DFT results

zirconium(IV) sulfide (ZrS2) (Pca2_1) / WC (remark: doubtful: it includes the strain energy of another functional's geometry) / energy relative to the Fm-3m structure -186.2 meV/atom
monoclinic Ba2BiTaO6 / PBEsol / energy relative to the Fm-3m structure -25.01 meV/atom
cuprous telluride (Cu2Te) (Imm2) / rVV10 (remark: doubtful: it includes the strain energy of another functional's geometry) / energy relative to the Fm-3m structure -8.55 meV/atom
monoclinic barium bismuth oxide (C2/m) / PBE / energy relative to the Fm-3m structure -29.51 meV/atom
anticotunnite rubidium sulphide / PBE / energy relative to the Fm-3m structure 28.58 meV/atom